Simulation summary

second transition state in the aqueous oxidation of the Si-Ge bond of SiH(GeH3)2-GeH3 (a cluster model of SiGe) by H2O2 with NH3, 3 further explicit waters, etchant at 1 mol/L, its parts already together, multistep oxidation; at this point: Ge-O forms, Si-Ge breaks and O-O breaks
functional: ωB97M-V/SMD//B3LYP-D4
Si-Ge Wiberg bond order (bond to the leaving group): 0.67
intrinsic atomic orbital charge on the central Si: 0.51 e
intrinsic atomic orbital charge on the leaving Ge: 0.14 e